{"formula": "stannite CuZn2GaS4", "xc": "r2SCAN+rVV10", "interfacial adhesion work W_adh with Ag(001) at the r²SCAN+rVV10 level [J m-2]": 1.03}
{"formula": "Zn2SnS4", "sg": "I-4", "case": "partner: Ag(001)", "xc": "r2SCAN+rVV10", "interfacial adhesion work W_adh with Ag(001) at the r²SCAN+rVV10 level [J m-2]": 0.97}
{"formula": "orthorhombic CaLaI5", "sg": "Cmcm, No. 63", "xc": "r2SCAN+rVV10", "interfacial adhesion work W_adh with Ag(001) at the r²SCAN+rVV10 level [J m-2]": 0.38, "r2SCAN+rVV10 interfacial energy with Ag(001) [J m-2]": 0.99, "wetting ratio Wad/2γ with Ag(001) (r²SCAN+rVV10)": 0.15}
{"formula": "zinc-blende AlAs", "sg": "F-43m", "xc": "r2SCAN+rVV10", "interfacial adhesion work W_adh with Ag(001) at the r²SCAN+rVV10 level [J m-2]": 1.16, "r2SCAN+rVV10 interfacial energy with Ag(001) [J m-2]": 1.10, "wetting ratio Wad/2γ with Ag(001) (r²SCAN+rVV10)": 0.46}
{"formula": "cubic CuSc2Se4", "sg": "Fd-3m, No. 227", "xc": "r2SCAN+rVV10", "interfacial adhesion work W_adh with Ag(001) at the r²SCAN+rVV10 level [J m-2]": 1.64}
{"formula": "NaCa2IO6", "sg": "P21/c", "case": "partner: Ag(001), face: (0 0 1)", "xc": "r2SCAN+rVV10", "interfacial adhesion work W_adh with Ag(001) at the r²SCAN+rVV10 level [J m-2]": 0.65, "wetting ratio Wad/2γ with Ag(001) (r²SCAN+rVV10)": 0.25, "r2SCAN+rVV10 interfacial energy with Ag(001) [J m-2]": 2.03}
{"formula": "trigonal Sr2CaO3", "sg": "P-3m1, No. 164", "case": "partner: Ag(001)", "xc": "r2SCAN+rVV10", "interfacial adhesion work W_adh with Ag(001) at the r²SCAN+rVV10 level [J m-2]": 0.68}
{"formula": "SrAl2S4", "sg": "Cccm", "xc": "r2SCAN+rVV10", "interfacial adhesion work W_adh with Ag(001) at the r²SCAN+rVV10 level [J m-2]": 0.47}